Calculated properties

Sc6Cu6Be14Zn3 (space group R-3m, rhombohedral) | r²SCAN | density: 4.55 g/cm^3 | energy relative to competing phases: 12 meV per atom | cohesive energy: 3.87 eV/atom | density of states at the Fermi level: 0.32 per eV per atom
Al35CmN36 (space group P3m1, trigonal) | r²SCAN | density: 3.69 g/cm^3 | energy relative to competing phases: 35 meV per atom | cohesive energy: 5.79 eV/atom
Cu2V6O15 (space group P-1, triclinic) | r²SCAN | density: 4.20 g/cm^3 | energy relative to competing phases: -7 meV per atom | cohesive energy: 5.70 eV/atom | density of states at the Fermi level: 0.16 per eV per atom
Sr2SbAs3O12 (space group P-31m, trigonal) | HSE | density: 5.09 g/cm^3 | energy relative to competing phases: 10 meV per atom
Na2MgAl2SiO4(PO4)2 (space group I41/acd) | r²SCAN | density: 3.50 g/cm^3 | energy relative to competing phases: 28 meV per atom | cohesive energy: 5.66 eV/atom
NaMgH3 (space group Pnma, orthorhombic) | r²SCAN | density: 1.52 g/cm^3 | energy relative to competing phases: -16 meV per atom | cohesive energy: 2.26 eV/atom
ThSb3N (space group P4/nmm) | GGA-PBEsol | density: 8.11 g/cm^3 | energy relative to competing phases: 61 meV per atom | density of states at the Fermi level: 0.33 per eV per atom
CsSc3HfGeN3 (space group Cmcm, orthorhombic) | r²SCAN | density: 5.63 g/cm^3 | energy relative to competing phases: 147 meV per atom | cohesive energy: 5.65 eV/atom | density of states at the Fermi level: 0.25 per eV per atom
Be4W2H12C3O8F4 (space group Cmc21) | r2SCAN+rVV10 | density: 3.32 g/cm^3 | energy relative to competing phases: 33 meV per atom | cohesive energy: 4.99 eV/atom
VSbO4 (space group C2/c, monoclinic) | r2SCAN+D4 | density: 5.07 g/cm^3 | energy relative to competing phases: 82 meV per atom [experiment: VSbO4 (P42/mnm): density 5980 kg/m³]
CuCoS2 (space group I-42d, tetragonal) | r²SCAN | density: 4.51 g/cm^3 | energy relative to competing phases: 47 meV per atom | cohesive energy: 4.04 eV/atom | density of states at the Fermi level: 0.82 per eV per atom
YBi14MoAs8S12 (space group Cm, monoclinic) | r2SCAN+rVV10 | density: 7.26 g/cm^3 | energy relative to competing phases: 136 meV per atom | cohesive energy: 3.30 eV/atom
EuCdZn6Ni8(CN)32 (space group I-4, tetragonal) | r²SCAN | density: 2.18 g/cm^3 | energy relative to competing phases: 256 meV per atom | cohesive energy: 5.43 eV/atom
Ba3Ti2Nb2O12 (space group R3m, rhombohedral) | r²SCAN | density: 5.63 g/cm^3 | energy relative to competing phases: 50 meV per atom | cohesive energy: 6.51 eV/atom
NaW3S7 (space group P1) | r2SCAN+rVV10 | density: 5.14 g/cm^3 | energy relative to competing phases: 53 meV per atom | cohesive energy: 5.23 eV/atom
Hf2SnO5 (space group P2_1/c, monoclinic) | r²SCAN | density: 8.78 g/cm^3 | energy relative to competing phases: 26 meV per atom | cohesive energy: 6.95 eV/atom
Li5IrPd4In6 (space group F-43m) | r2SCAN+rVV10 | density: 8.45 g/cm^3 | energy relative to competing phases: 27 meV per atom | cohesive energy: 3.58 eV/atom | density of states at the Fermi level: 0.35 per eV per atom
ScHf5S8 (space group Cm, monoclinic) | r²SCAN | density: 7.33 g/cm^3 | energy relative to competing phases: 60 meV per atom | cohesive energy: 6.02 eV/atom | density of states at the Fermi level: 0.37 per eV per atom
CsBa3I6 (space group P2_1/m, monoclinic) | r2SCAN+rVV10 | density: 4.55 g/cm^3 | energy relative to competing phases: 50 meV per atom | cohesive energy: 3.51 eV/atom
BiZr8Te15 (space group C2/m, monoclinic) | r²SCAN | density: 6.15 g/cm^3 | energy relative to competing phases: 30 meV per atom | cohesive energy: 4.40 eV/atom | density of states at the Fermi level: 0.20 per eV per atom
Ba8Sb2Se5 (space group I4/mmm, tetragonal) | HSE06+D3 | density: 4.85 g/cm^3 | energy relative to competing phases: 152 meV per atom
Al2GeTe (space group I-42d) | r2SCAN+rVV10 | density: 3.98 g/cm^3 | energy relative to competing phases: -1 meV per atom | cohesive energy: 3.76 eV/atom
Bi2WO6 (space group C2, monoclinic) | r²SCAN | density: 9.12 g/cm^3 | energy relative to competing phases: 15 meV per atom | cohesive energy: 5.12 eV/atom [experiment: Bi2WO6 (Pca21): density 9.5 g/cm³]
Li11Zr24N36H (space group Pmm2, orthorhombic), ISPIN = 1 | r²SCAN | density: 5.44 g/cm^3 | cohesive energy: 6.24 eV/atom
Mg4ZrS5 (space group P63/mmc) | r²SCAN | density: 3.29 g/cm^3 | energy relative to competing phases: 35 meV per atom | cohesive energy: 4.41 eV/atom
Ti4Ta3Hg2B12 (space group R-3m) | r²SCAN | density: 9.73 g/cm^3 | energy relative to competing phases: 84 meV per atom | cohesive energy: 6.45 eV/atom | density of states at the Fermi level: 0.25 per eV per atom
Fe2Co3Al (space group P-3m1, trigonal) | r²SCAN | density: 7.66 g/cm^3 | energy relative to competing phases: -1 meV per atom | cohesive energy: 4.86 eV/atom | density of states at the Fermi level: 0.15 per eV per atom
Sc2Ta3Hg2GaB10 (space group P3m1, trigonal) | r²SCAN | density: 9.74 g/cm^3 | energy relative to competing phases: 157 meV per atom | cohesive energy: 6.03 eV/atom | density of states at the Fermi level: 0.29 per eV per atom
Lu7Pt16Cu8Be (space group I4/mmm) | r²SCAN | density: 16.15 g/cm^3 | energy relative to competing phases: 39 meV per atom | cohesive energy: 5.74 eV/atom | density of states at the Fermi level: 0.12 per eV per atom
In2O3 (space group Pnma, orthorhombic) | r²SCAN | density: 7.42 g/cm^3 | energy relative to competing phases: 100 meV per atom | cohesive energy: 4.42 eV/atom [experiment: In2O3 (D5_3, Ia-3): density 7.179 g/cm³; In2O3 (Ia-3): cohesive energy 4.46 eV per atom (heats of formation)]
PtGe5As2 (space group P-1) | r2SCAN+rVV10 | density: 7.29 g/cm^3 | energy relative to competing phases: 80 meV per atom | cohesive energy: 4.21 eV/atom
BaMgIr (space group P4/nmm) | r²SCAN | density: 7.73 g/cm^3 | energy relative to competing phases: 59 meV per atom | cohesive energy: 3.88 eV/atom | density of states at the Fermi level: 0.53 per eV per atom